Zr3RhPt2ZnIn2 (Amm2) by DFT-r2SCAN => plasma frequency 3.02 eV, rms Fermi velocity 3.19 ×10⁵ m/s, resistivity times mean free path 19.6 ×10⁻¹⁶ Ω m², lowest plasma frequency 1.70 eV, highest plasma frequency 4.42 eV, resistivity times mean free path along best axis 10.5 ×10⁻¹⁶ Ω m²
Sc3Co5B2 (P4/mbm) by DFT-r2SCAN => plasma frequency 2.49 eV, rms Fermi velocity 2.95 ×10⁵ m/s, resistivity times mean free path 25.3 ×10⁻¹⁶ Ω m², lowest plasma frequency 1.85 eV, highest plasma frequency 3.43 eV, resistivity times mean free path along best axis 14.4 ×10⁻¹⁶ Ω m²
LaSc4Mg5 (P4/mmm) by DFT-r2SCAN => plasma frequency 2.67 eV, rms Fermi velocity 2.75 ×10⁵ m/s, resistivity times mean free path 21.5 ×10⁻¹⁶ Ω m², lowest plasma frequency 2.35 eV, highest plasma frequency 2.82 eV, resistivity times mean free path along best axis 19.4 ×10⁻¹⁶ Ω m²
Ti7Ga3 (C2/m) by DFT-r2SCAN => plasma frequency 1.84 eV, rms Fermi velocity 1.68 ×10⁵ m/s, resistivity times mean free path 25.9 ×10⁻¹⁶ Ω m², lowest plasma frequency 1.27 eV, highest plasma frequency 2.12 eV, resistivity times mean free path along best axis 19.6 ×10⁻¹⁶ Ω m²
La3ThPa2N6 (C2/m) by DFT-r2SCAN => plasma frequency 3.00 eV, rms Fermi velocity 4.03 ×10⁵ m/s, resistivity times mean free path 23.1 ×10⁻¹⁶ Ω m², lowest plasma frequency 2.74 eV, highest plasma frequency 3.29 eV, resistivity times mean free path along best axis 19.9 ×10⁻¹⁶ Ω m²
NbFeAl (Amm2) by DFT-r2SCAN => plasma frequency 2.03 eV, rms Fermi velocity 2.03 ×10⁵ m/s, resistivity times mean free path 26.3 ×10⁻¹⁶ Ω m², lowest plasma frequency 1.93 eV, highest plasma frequency 2.17 eV, resistivity times mean free path along best axis 23.6 ×10⁻¹⁶ Ω m²
MgRh3In2 (Cmmm) by DFT-r2SCAN => plasma frequency 4.47 eV, rms Fermi velocity 6.73 ×10⁵ m/s, resistivity times mean free path 19.8 ×10⁻¹⁶ Ω m², lowest plasma frequency 4.44 eV, highest plasma frequency 4.53 eV, resistivity times mean free path along best axis 19.1 ×10⁻¹⁶ Ω m²
HfIrPt (Cmcm) by DFT-r2SCAN => plasma frequency 4.40 eV, rms Fermi velocity 4.48 ×10⁵ m/s, resistivity times mean free path 12.7 ×10⁻¹⁶ Ω m², lowest plasma frequency 3.78 eV, highest plasma frequency 4.95 eV, resistivity times mean free path along best axis 10.6 ×10⁻¹⁶ Ω m²
Na2ZnSi (Cmcm) by DFT-r2SCAN => plasma frequency 0.65 eV, rms Fermi velocity 2.54 ×10⁵ m/s, resistivity times mean free path 315 ×10⁻¹⁶ Ω m², lowest plasma frequency 0.42 eV, highest plasma frequency 0.86 eV, resistivity times mean free path along best axis 191 ×10⁻¹⁶ Ω m²
ScHfPt (Pnma) by DFT-r2SCAN => plasma frequency 2.35 eV, rms Fermi velocity 2.85 ×10⁵ m/s, resistivity times mean free path 29.4 ×10⁻¹⁶ Ω m², lowest plasma frequency 2.07 eV, highest plasma frequency 2.66 eV, resistivity times mean free path along best axis 26.5 ×10⁻¹⁶ Ω m²
Mg4Pt2Ga3 (C2/m) by DFT-r2SCAN => plasma frequency 4.62 eV, rms Fermi velocity 7.58 ×10⁵ m/s, resistivity times mean free path 18.7 ×10⁻¹⁶ Ω m², lowest plasma frequency 3.74 eV, highest plasma frequency 5.42 eV, resistivity times mean free path along best axis 14.6 ×10⁻¹⁶ Ω m²
LaFePdSi2 (I-4m2) by DFT-r2SCAN => plasma frequency 2.08 eV, rms Fermi velocity 2.67 ×10⁵ m/s, resistivity times mean free path 32.1 ×10⁻¹⁶ Ω m², lowest plasma frequency 2.05 eV, highest plasma frequency 2.09 eV, resistivity times mean free path along best axis 31.6 ×10⁻¹⁶ Ω m²